First-principles data

compound	theory	remark	result
SrTiO3(100) on top of As2Te3(100)	r2SCAN+rVV10	-	ideal work of separation 0.29 J/m²; shortest distance across the interface 2.91 angstrom; dipole potential step across the interface 0.47 eV
CuAlS2(101) on top of LaScO3(001)	r2SCAN+rVV10	-	ideal work of separation 1.56 J/m²; shortest distance across the interface 1.76 angstrom; dipole potential step across the interface 2.52 eV
Sr(001) on B-ended TiB2(0001) (aluminium diboride structure)	r2SCAN+rVV10	-	ideal work of separation 3.00 J/m²; work of adhesion (lesser of the work of separation and twice the metal surface energy) 0.84 J/m²; Young's contact angle 0 °; metal–substrate distance 2.23 angstrom
P212121 BaGeO3(001) on R-3c AlF3(0001)	r2SCAN+rVV10	-	ideal work of separation 1.10 J/m²; shortest distance across the interface 1.75 angstrom; dipole potential step across the interface -3.00 eV
Ta(110) on Sr-terminated SrZrO3(010)	r2SCAN+rVV10	this method failed a lab check: a work of adhesion's change between two substrates	ideal work of separation 1.41 J/m²; work of adhesion (lesser of the work of separation and twice the metal surface energy) 1.41 J/m²; Young's contact angle 120 °
Pb(001) on Pt-terminated PtCoO2(0001)	r2SCAN+rVV10	this method failed its lab check	ideal work of separation 3.67 J/m²; work of adhesion (lesser of the work of separation and twice the metal surface energy) 0.93 J/m²; Young's contact angle 0 °
tetragonal BaTiO3(110) on top of AlGa3N4(010) [wurtzite (11-20)]	r2SCAN+rVV10	-	ideal work of separation 1.56 J/m²; shortest distance across the interface 1.80 angstrom; dipole potential step across the interface -1.58 eV
PtSe2(0001) on top of Bi2GeTe4(0001)	r2SCAN+rVV10	this method failed a lab check: work of separation	ideal work of separation 0.27 J/m²
P-3m1 MgI2(0001) on Pnma YScO3(110)	r2SCAN+rVV10	-	ideal work of separation 0.26 J/m²; shortest distance across the interface 3.17 angstrom; dipole potential step across the interface 0.03 eV
Rb2SnCl6(111) on top of Bi2Se3(0001)	r2SCAN+rVV10	-	ideal work of separation 0.22 J/m²; shortest distance across the interface 3.46 angstrom; dipole potential step across the interface -0.19 eV
P63/mmc Sc2O2S(0001) on R-3c Al2O3(0001)	r2SCAN+rVV10	-	ideal work of separation 1.40 J/m²; shortest distance across the interface 1.81 angstrom; dipole potential step across the interface -0.79 eV
Dy2O2Te(101) on top of TiO2(110) (P4_2/mnm)	r2SCAN+rVV10	-	ideal work of separation 1.00 J/m²; shortest distance across the interface 2.28 angstrom; dipole potential step across the interface -1.70 eV
Ir4Si5(001) on top of SrGa4(101)	r2SCAN+rVV10	-	ideal work of separation 2.41 J/m²; shortest distance across the interface 2.54 angstrom; contact potential difference Φ(Ir4Si5) − Φ(SrGa4) 0.54 eV
Ti3InN(110) on top of La2SiO5(010)	r2SCAN+rVV10	this method failed a lab check: work of separation	ideal work of separation 2.01 J/m²
Ta(110) on top of Cu2SnTe3(010)	r2SCAN+rVV10	-	ideal work of separation 2.33 J/m²; shortest distance across the interface 2.61 angstrom; contact potential difference Φ(Ta) − Φ(Cu2SnTe3) 0.45 eV
Na(110) on Mo2B(101)	r2SCAN+rVV10	-	ideal work of separation 1.45 J/m²; work of adhesion (lesser of the work of separation and twice the metal surface energy) 0.53 J/m²; Young's contact angle 0 °; metal–substrate distance 2.26 angstrom